chalcopyrite CdSiAs<sub>2</sub>, Ge at the As position, 1 of 16 replaced | r2SCAN+D3(BJ) | substitution energy E<sub>sub</sub> 1.35 eV
HP2-SiS<sub>2</sub>, C at the S position (site 3 of 6), 1 of 24 replaced | DFT (PBEsol) | total spin magnetic moment of the cell 2 μB | highest spin magnetic moment among all atomic sites 0.937 μB
orthorhombic Cs<sub>2</sub>Li<sub>2</sub>HfSe<sub>4</sub> in C222, no. 21 | HSE06 hybrid DFT | theoretical maximum gap around the Fermi energy 3.515 eV | theoretical gap between the highest occupied and lowest unoccupied levels 3.515 eV
orthorhombic NbV<sub>3</sub>Se<sub>8</sub> in Imm2, no. 44 | PBEsol+DMFT | maximum dynamically screened moment of a d shell in the paramagnetic state 0.907 μB | maximum equal-time d-shell moment 1.982 μB | ratio of the quasiparticle effective mass to the band mass 1.736
monoclinic LaSc<sub>2</sub>Rh<sub>9</sub> in C2/m, no. 12 | DFT (PBEsol) | a-axis lattice constant 8.934 Å | b-axis length 5.160 Å | lattice parameter c 9.022 Å
cubic VWCr<sub>2</sub>(1 1 0) slab in Fm-3m, no. 225, 6.2 Å thick | r2SCAN meta-GGA | average distance from each atom to its closest neighbor 2.513 Å | distance between the top and bottom atomic planes of the slab 4.102 Å | closest atom–atom distance 2.499 Å
monoclinic YAg<sub>8</sub>Al<sub>4</sub> in C2/m, no. 12, Zn at the Al position, 1 of 8 replaced | r2SCAN meta-GGA | substitution energy E<sub>sub</sub> 0.22 eV
tetragonal LiMgRh<sub>8</sub>Zn<sub>2</sub>Ga<sub>4</sub> in I4/mmm, no. 139 | r2SCAN meta-GGA | volume per atom 13.4 A^3/atom
monoclinic LuNbO<sub>4</sub>(1 1 0) slab in C2/m, no. 12, 11.3 Å thick | HSE06 hybrid DFT | electron affinity (EA) 2.24 eV
tetragonal TaNbSn(1 0 0) slab in I4mm, no. 107, 3.5 Å thick | r2SCAN+SOC | work function Φ 3.78 eV
monoclinic SnGeS<sub>2</sub>Se<sub>2</sub> in P2<sub>1</sub>/m, no. 11, 2D slab, 2 ML | HSE06 hybrid DFT | ionization energy 6.38 eV
rhombohedral ordered MgSe<sub>0.5</sub>Te<sub>0.5</sub>(11-20) slab in R-3m, no. 166, 10.0 Å thick | HISS | theoretical energy band gap 1.49 eV
TiAl3 in I4/mmm, Hf substituting for Ti (site 1 of 2), 25% Hf | vdW-DF2 | electronic density of states near the Fermi level (within about 0.4 eV) 0.392 states/eV per atom
Ti4InGeN2 in P-6m2, C substituting for N, 1 in 8 | HSE06 hybrid DFT (remark: doubtful: it includes the strain energy of another functional's geometry) | substitution energy E<sub>sub</sub> 1.14 eV
orthorhombic TiTaIr<sub>2</sub>Co<sub>4</sub> in Pmm2, no. 25, neutral antisite Ta on the Ir sublattice (next to 6 Co, 2 Ir, 2 Ta and 2 Ti), pure-element reservoirs, 32-atom supercell | HSE06 hybrid DFT (remark: doubtful: it includes the strain energy of another functional's geometry) | defect formation energy 1.21 eV
tetragonal Rb<sub>2</sub>PdH<sub>4</sub> in P4<sub>2</sub>/mnm, no. 136 | BEEF-vdW | theoretical energy band gap 3.06 eV
monoclinic Ag<sub>2</sub>GeTe<sub>3</sub> in Cc, no. 9 | DFT (PBEsol) (remark: without LO-TO splitting) | top zone-centre optical mode 224 1/cm
trigonal PtPd<sub>2</sub>Te<sub>3</sub>Se<sub>3</sub> in P3m1, no. 156 | PET-OMat-S (machine-learned potential) | single-crystal elastic constant C44 20.50 GPa | Poisson's ratio (Voigt–Reuss–Hill average) 0.297 | longitudinal sound velocity v<sub>l</sub> (polycrystalline) 3.267 km/s | v<sub>t</sub> (polycrystal) 1.755 km/s | Debye temperature Θ<sub>D</sub> from the average sound velocity 205.1 K
tetragonal FePt<sub>5</sub> in P4/mmm, no. 123 | DFT-LDA | electronic density of states near the Fermi level (within about 0.2 eV) 1.360 states/eV per atom | spin polarization P close to the Fermi level 6.42 % | highest spin magnetic moment among all atomic sites 2.826 μB
TiNbMo5 in Fmm2 | optPBE-vdW | electronic density of states near the Fermi level (within about 0.2 eV) 0.854 states/eV per atom
monoclinic Sc<sub>5</sub>S<sub>2</sub>(0 0 1) slab in C2/c, no. 15, 6.2 Å thick | r2SCAN+D3(BJ)-ATM (remark: doubtful: it includes the strain energy of another functional's geometry) | specific surface energy 1.45 J/m^2
Mg14NiSn in P-6m2, neutral C interstitial, 32-atom cell, from the pure elements | r2SCAN meta-GGA (remark: doubtful: the cells may differ in a second way, such as a distortion that only some of them made, so their differences needn't come from the stated change) | defect formation energy 0.70 eV
hexagonal Zr<sub>4</sub>C<sub>2</sub>TeSe(11-20) slab in P-6m2, no. 187, 8.7 Å thick | DFT-LDA | electronic density of states near the Fermi level (within about 0.2 eV) 0.569 states/eV per atom
tetragonal Fe<sub>4</sub>Ni<sub>5</sub>(1 0 0) slab in I4/mmm, no. 139, 7.5 Å thick | HISS (remark: doubtful: it includes the strain energy of another functional's geometry) | specific surface energy 1.74 J/m^2
Cr4SnSe8 in R-3m, neutral Se vacancy (site 2 of 2), 26-atom cell | AM05 (remark: doubtful: the cells may differ in a second way, such as a distortion that only some of them made, so their differences needn't come from the stated change) | electronic density of states near the Fermi level (within about 0.4 eV) 0.431 states/eV per atom | spin polarization P close to the Fermi level 64.07 %
hexagonal Zn<sub>7</sub>Al in P-6m2, no. 187, In at the Zn position (site 3 of 3), 1 of 21 replaced | HSE06 hybrid DFT | electronic density of states near the Fermi level (within about 0.4 eV) 0.215 states/eV per atom
Rh2ZnIn2 in P4/mbm, neutral Zn-on-In antisite, 30-atom cell, from the pure elements | HSE06 hybrid DFT (remark: doubtful: it includes the strain energy of another functional's geometry) | defect formation energy 0.26 eV
SbSeCl in P21/m, neutral Se-on-Sb antisite, 24-atom cell | DD-r2SCANH | theoretical gap between the highest occupied and lowest unoccupied levels 0.750 eV | total spin magnetic moment of the cell 1 μB | highest spin magnetic moment among all atomic sites 0.273 μB
monoclinic InB<sub>4</sub>Sb<sub>5</sub> in Cm, no. 8 | OFR2 | electronic density of states near the Fermi level (within about 0.4 eV) 0.137 states/eV per atom
tetragonal ZrCuGaGe in P4/nmm, no. 129, neutral antisite Cu on the Zr sublattice, pure-element reservoirs, 32-atom supercell | DFT (PBEsol) | defect formation energy 2.93 eV
tetragonal Hf<sub>2</sub>IrRhCo<sub>2</sub>Ga<sub>2</sub> in P-4m2, no. 115 | OFR2 | magnetic moment per atom 0.25 μ_B/atom
tetragonal Fe<sub>11</sub>Co<sub>5</sub> in P4/mmm, no. 123, neutral Fe vacancy (site 3 of 4), in the iron-rich limit, using a cell of 32 atoms | SevenNet-l3i5 (machine-learned potential) | defect formation energy 1.84 eV